[r2SCAN ΔSCF on r2SCAN+rVV10 geometries] bare monoclinic ZrO2(-111), Cl atom (bonded to Mo, and to Zr of the surface; Cl-Mo 2.59 Å, Cl-surface Zr 2.68 Å) of intact adsorbed MoOCl4, coverage 0.75 per nm² (remark: not checked against measurements; partly dissociated, with a bond stretched by over 18%): core-level Cl 2p3/2 binding-energy shift (relative to Cl bonded to Mo in gaseous MoOCl4) = -2.22 eV, initial-state part of the Cl 2p3/2 shift (relative to Cl bonded to Mo in gaseous MoOCl4) = -1.28 eV, final-state (screening) part of the Cl 2p3/2 shift (relative to Cl bonded to Mo in gaseous MoOCl4) = -0.94 eV
[PBEsol ΔSCF on r2SCAN+rVV10 geometries] (001) facet of monoclinic-phase HfO2, fluorinated to 7.6 bridging F per nm², Cl atom (bonded to Al) of intact adsorbed AlCl3, coverage 0.95 per nm² (remark: not checked against measurements; one of several forms of this termination; the surface is metastable, as it has a lower form): core-level Cl 2p3/2 binding-energy shift (relative to Cl bonded to Al in gaseous AlCl3) = -1.99 eV
[r2SCAN ΔSCF on r2SCAN+rVV10 geometries] adsorbate-free hexagonal La2O3(0001), Cl atom (bonded to Hf) of intact adsorbed HfCl4, coverage 0.83 per nm² (remark: not checked against measurements; a little less sure, as it converged slowly): core-level Cl 2p3/2 binding-energy shift (relative to Cl bonded to Hf in gaseous HfCl4) = -2.81 eV, final-state (screening) part of the Cl 2p3/2 shift (relative to Cl bonded to Hf in gaseous HfCl4) = -1.00 eV
[r2SCAN ΔSCF on r2SCAN+rVV10 geometries] Ru(0001), with a quarter layer of O in hcp hollows (2×2), Cl atom (in Cl4W; bonded to W, and to Ru of the surface) of reacted WCl6 (split into Cl4W (on O and Ru) and 2 × Cl (on Ru)), coverage 0.99 per nm² (remark: not checked against measurements; other products may be lower): core-level Cl 2p3/2 binding-energy shift (relative to Cl bonded to W in gaseous WCl6, after adding the adsorbate-free surface's work function) = -1.42 eV, initial-state part of the Cl 2p3/2 shift (relative to Cl bonded to W in gaseous WCl6, after adding the adsorbate-free surface's work function) = 0.69 eV, final-state (screening) part of the Cl 2p3/2 shift (relative to Cl bonded to W in gaseous WCl6, after adding the adsorbate-free surface's work function) = -2.11 eV
[PBEsol ΔSCF on r2SCAN+rVV10 geometries] clean Rh(111) surface, Cl atom (bonded to Mo, and to Rh of the surface; one of 2 alike) of intact adsorbed MoCl5, coverage 1.01 per nm² (remark: not checked against measurements; includes a rearrangement of the slab): core-level Cl 2p3/2 binding-energy shift (relative to Cl bonded to H in gaseous HCl, after adding the adsorbate-free surface's work function) = -3.61 eV
[r2SCAN ΔSCF on r2SCAN+rVV10 geometries] a-Al2O3 functionalized with OH at 7.2 groups/nm², Cl atom (bonded to Nb; one of 5 alike) of intact adsorbed NbCl5, coverage 0.90 per nm² (remark: not checked against measurements; one small patch, and a learned potential made the glass; the surface is metastable, as it has a lower form): core-level Cl 2p3/2 binding-energy shift (relative to Cl bonded to Nb in gaseous NbCl5, a mean over 5 such atoms) = -1.78 eV, initial-state part of the Cl 2p3/2 shift (relative to Cl bonded to Nb in gaseous NbCl5, a mean over 5 such atoms) = -0.99 eV, final-state (screening) part of the Cl 2p3/2 shift (relative to Cl bonded to Nb in gaseous NbCl5, a mean over 5 such atoms) = -0.79 eV
[RPBE ΔSCF on r2SCAN+rVV10 geometries] clean Au(111) surface, Cl atom (in ClH2Si; bonded to Si) of the adsorbed product of the step SiH2Cl2 → SiH2Cl* + Cl*, coverage 0.86 per nm² (remark: not checked against measurements; the real surface's full reconstruction is left out; the product may have lower forms): core-level Cl 2p3/2 binding-energy shift (relative to Cl bonded to Si in gaseous SiH2Cl2, after adding the adsorbate-free surface's work function) = -2.64 eV
[r2SCAN ΔSCF on r2SCAN+rVV10 geometries] pristine Cu2O(111), Cl atom (bonded to Cu of the surface) of reacted SiHCl3 (split into Cl2HSi (on Cu and O) and Cl (on Cu)), coverage 0.81 per nm² (remark: not checked against measurements; another termination may be more stable; the surface is metastable, as it has a lower form; includes a rearrangement of the slab; other products may be lower): core-level Cl 2p3/2 binding-energy shift (relative to Cl bonded to Si in gaseous SiHCl3) = -3.47 eV, initial-state part of the Cl 2p3/2 shift (relative to Cl bonded to Si in gaseous SiHCl3) = -1.09 eV, final-state (screening) part of the Cl 2p3/2 shift (relative to Cl bonded to Si in gaseous SiHCl3) = -2.38 eV
[r2SCAN ΔSCF on r2SCAN+rVV10 geometries] a-SiO2 (4.1 F/nm²), Cl atom (bonded to Zr; one of 4 alike) of intact adsorbed ZrCl4, coverage 0.69 per nm² (remark: not checked against measurements; one small patch, and a learned potential made the glass; the surface is metastable, as it has a lower form): core-level Cl 2p3/2 binding-energy shift (relative to Cl bonded to Zr in gaseous ZrCl4) = -0.77 eV, initial-state part of the Cl 2p3/2 shift (relative to Cl bonded to Zr in gaseous ZrCl4) = -0.10 eV, final-state (screening) part of the Cl 2p3/2 shift (relative to Cl bonded to Zr in gaseous ZrCl4) = -0.67 eV
[r2SCAN ΔSCF on r2SCAN+rVV10 geometries] clean Al(111) surface, Cl atom (bonded to Al of the surface) of the adsorbed product of the step TaCl5 → TaCl4* + Cl*, coverage 0.91 per nm² (remark: not checked against measurements; the product may have lower forms): core-level Cl 2p3/2 binding-energy shift (relative to Cl bonded to Ta in gaseous TaCl5, a mean over 5 such atoms, after adding the adsorbate-free surface's work function) = -3.87 eV, initial-state part of the Cl 2p3/2 shift (relative to Cl bonded to Ta in gaseous TaCl5, a mean over 5 such atoms, after adding the adsorbate-free surface's work function) = -1.89 eV, final-state (screening) part of the Cl 2p3/2 shift (relative to Cl bonded to Ta in gaseous TaCl5, a mean over 5 such atoms, after adding the adsorbate-free surface's work function) = -1.98 eV
[PBEsol ΔSCF on r2SCAN+rVV10 geometries] bare Ir(111), Cl atom (bonded to W, and to Ir of the surface; Cl-W 2.55 Å, Cl-surface Ir 2.40 Å; one of 2 alike) of intact adsorbed WOCl4, coverage 0.98 per nm² (remark: not checked against measurements; partly dissociated, with a bond stretched by over 18%; at best metastable, as a reacted form is lower): core-level Cl 2p3/2 binding-energy shift (relative to Cl bonded to W in gaseous WOCl4, after adding the adsorbate-free surface's work function) = -2.06 eV
[r2SCAN ΔSCF on r2SCAN+rVV10 geometries] (100) surface of Si0.5Ge0.5 with each dimer capped by OH at silicon and H at germanium, the groups alternating sides along the row, Cl atom (bonded to Si of the surface) of reacted ClF3 (split into Cl (on Si) and 3 × F (on Si)), coverage 0.82 per nm² (remark: not checked against measurements; one random arrangement of the alloy; other products may be lower): core-level Cl 2p3/2 binding-energy shift (relative to Cl bonded to 3 F in gaseous ClF3) = -8.38 eV, initial-state part of the Cl 2p3/2 shift (relative to Cl bonded to 3 F in gaseous ClF3) = -6.22 eV, final-state (screening) part of the Cl 2p3/2 shift (relative to Cl bonded to 3 F in gaseous ClF3) = -2.16 eV